At the DFT-r2SCAN level, YPdSn in Pnma (r2SCAN structure, axes b < a < c) shows a specific Sharvin conductance, (001) plane of 0.321 ×10¹⁵ S/m², a specific Sharvin conductance, (100) plane of 0.383 ×10¹⁵ S/m², a specific Sharvin conductance, (010) plane of 0.475 ×10¹⁵ S/m², a specific Sharvin conductance, (110) plane of 0.446 ×10¹⁵ S/m², a specific Sharvin conductance, (101) plane of 0.365 ×10¹⁵ S/m² and a specific Sharvin conductance, (011) plane of 0.446 ×10¹⁵ S/m².
According to ωB97M-V/SMD//B3LYP-D4, the breaking of the Si-O bond in a cluster model of SiO₂, Si(OH)₃-OSi(OH)₃, on reaction with F⁻ in the aqueous phase (4 further explicit waters, etchant at 1 mol/L, associative path) (remark: this method missed its lab check) has an electronic energy of the entrance-channel complex relative to the separated-reactant asymptote of -87.1 kJ/mol, an electronic energy of the first transition state (Si-F bond formation) relative to the separated reactants of -71.5 kJ/mol, an E_elec rel. to isolated reactants (INT, adduct) of -85.3 kJ/mol, an electronic energy of the silicon–oxygen bond cleavage transition state (TS2) referenced to the infinitely separated reactants of -38.9 kJ/mol and an E_elec(PC) rel. to isolated reactants of -57.9 kJ/mol.
According to HSE06 on r2SCAN geometries, an In atom (bonded to 5 O at 2.06 to 2.26 Å) in amorphous oxide with a metal composition of In:Ga:Zn = 1:2:1 (defect-free, quenched sample 2) (remark: such values missed their lab check, which had only other elements; a learned potential made the glass) has a C_Q(¹¹⁵In) of -232 MHz.
At the LAK on r2SCAN geometries level, an O atom (bonded to 1 In and 2 Ga; to 2 In and 1 Ga without the defect; 2.38 Å from the defect) at an O vacancy (charge +2; the missing O was bonded to 1 In and 2 Ga; nearest metals Ga at 1.6 Å, Ga at 2.1 Å, In at 2.3 Å, In at 3.3 Å and Zn at 3.6 Å) in amorphous InGaZnO4 (cooled at 270 K/ps) (remark: such values missed their lab check; a learned potential made the glass; includes a lasting rearrangement of the glass) shows a C_Q(¹⁷O) of 3.72 MHz.
According to ωB97M-V/SMD//B3LYP-D4, the second transition state in the aqueous cleavage of the Sn-O bond of Sn(OH)3-OSi(OH)3 (a cluster model of a silicate of Sn) by HCl (3 further explicit waters, etchant at 1 mol/L, its parts already together, a path on which the metal first binds the new group; at this point: 2 H transfers) has a bond order (Wiberg) of the Sn–O linkage to the departing fragment of 0.37, a charge of the central Sn in Knizia's intrinsic atomic orbital scheme of 1.83 e and an IAO charge on the leaving O of -0.95 e.
According to HISS, interstitial H near the interface of SiO2 on Si(001) (model 2) (0.4 Å into the Si from interface 2, bonded to 2 Si at charge +1, bonded to 1 Si at charge -1, Fermi level at the VBM of Si, against H2 molecules) (remark: one site in one model; its depth differs with its charge; not checked against measurements) has a ΔEf, charge state +1 of 0.11 eV.
At the CCSD(T)//PBE0-D3(BJ) level, the gas-phase reaction Ti(MeCp)Et3 → Ti(MeCp)HEt2 + C2H4 (remark: not checked against measurements) shows a reaction enthalpy ΔHr at T = 298 K of 115.1 kJ/mol.
According to HISS, an O vacancy near the interface of SiO2 on the polar faces of 4H-SiC (0.7 Å into the amorphous SiO2 from interface 2, the C face, (000-1), of 4H-SiC against SiO2, at a site bonded to 1 C + 1 Si) (remark: one site in one model; shallow levels aren't counted) has a stable charge state across the 4H-SiC band gap of 0.00 e.
At the r2SCAN+rVV10 level, GaCl₃ adsorbed at the bare (100) face of cubic TaN, distorted (coverage 0.65 per nm², intact) (remark: this method missed its lab check; partly dissociated, with a bond stretched by over 18%; the thin slab distorts; counts from the monomer, though the vapour can be largely dimers; the surface is metastable, as it has a lower form; at best metastable, as a reacted form is lower in r2SCAN+rVV10) shows an adsorbate binding energy Eb (more negative = stronger binding) of -4.28 eV.
According to RPBE, vacancy-assisted diffusion of substitutional molybdenum on tantalum sites in bcc Ta (path: the lowest for long-range travel) (remark: the same calculation in PBEsol missed its lab check) has a lowest principal value of the migration dipole tensor, P_saddle − ⟨P_ground⟩ with the ground state averaged over its orientations (positive when it dilates the lattice) of 0.6 eV, a ΔP2 (ΔP1 ≤ ΔP2 ≤ ΔP3), principal values of the saddle-point elastic dipole minus the orientation-averaged ground-state dipole, positive = expansive of 1.8 eV and a max. principal value of the migration dipole tensor, transition state minus orientational average of the ground state (> 0 for expansion) of 1.8 eV.
According to DFT-r2SCAN, an extra Na atom in organosilicate glass (SiCOH) with one methyl group to three Si (charge 0, mean over cells) (remark: not checked against measurements; the glass is a bond-switching model; charge or spin leaves the guest in some cells) has a diffusion barrier for 10 Å of travel starting at the global-minimum site of 0.47 eV.
At the r2SCAN + Boltzmann transport with a constant relaxation time level, Hf3Ir5B2 in P4/mbm (r2SCAN structure) (remark: this method missed its lab check on Hall coefficients for a constant mean free path; a component's sign depends on the scattering that is assumed; so anisotropic that a polycrystal's value can lie far from the mean; numerically unsure, as it hardly conducts in one direction) shows an ordinary Hall coefficient for B ∥ a and ωcτ ≪ 1 at 295 K (RH < 0 for electrons) of 1.77 ×10⁻¹⁰ m³/C, an ordinary Hall coefficient R0 in the low-field limit (T = 295 K, H ∥ c, negative for electrons) of -73.4 ×10⁻¹⁰ m³/C and a directionally averaged low-field Hall coefficient R0 at T = 295 K of -23.3 ×10⁻¹⁰ m³/C.
At the DD-PBE0 on HSE06 geometries level, a tantalum interstitial defect in diamond cubic Si in Fd-3m (charge +1, spin 1, about C3v symmetry, nucleus: Si with 4 Si at 2.35 to 2.36 Å, 4.52 Å from the atom with the most spin, mean of 3 alike) (remark: the ground state is unsure; sensitive to the k-mesh; the isotropic part lacks core polarization) shows a ²⁹Si isotropic hyperfine coupling constant of 3.45 MHz and an anisotropic ²⁹Si hyperfine constant b (A∥ = a + 2b) of 0.24 MHz.
According to HSE06 ΔSCF on r2SCAN+rVV10 geometries, a surface Zr atom (bonded to 6 O; 1.7 Å below the surface's top heavy atom; one of 3 alike) of hydroxylated monoclinic ZrO₂(-111) surface (4.5 bridging OH/nm²) (remark: its lab check passed, but had no case like this; less sure for a transition metal in a compound) has a Zr 3d5/2 BE shift from the substrate signal of -0.23 eV.
At the optB88-vdW//rev-vdW-DF2 level, the reaction Ni(tmeda)Cl2* + SiCl3* → Ni(tmeda)Cl* + SiCl4* on Ni/Si-terminated NiSi(111) (tmeda: tetramethylethylenediamine) (remark: the same calculation in rev-vdW-DF2 missed its lab check; the path may rise further; only an estimate, as no saddle converged) shows an energy barrier measured from the isolated adsorbed reactants of 0.50 eV.
At the HSE06-D3(BJ)//r2SCAN+rVV10 level, the reaction O-H* + HfCp2Me2 → O-Hf(C5H5)2Me* + CH4 (first ligand exchange) on hydroxylated α-cristobalite SiO₂(101) with 4.9 single silanols per nm² (1.63 nm² cell) (remark: not checked against measurements) shows an adsorption energy before reaction (negative if bound) of -0.81 eV, a ΔE_rxn from the separated reactants to the separated products of -2.61 eV, a reaction energy to the adsorbed product state, referenced to the separated reactants, before desorption of -2.81 eV and a desorption energy of the gas-phase product of 0.20 eV.